Calculated properties

crystal & space group & theory & DOS within ~0.2 eV of E$_{F}$ [states/eV per atom] & ⟨v$_{F}$⟩ [10⁵ m/s] \\
\hline
B2 ScAg & Pm$\bar{3}$m, No. 221 & DFT (PBE) & 0.826 & 4.464 \\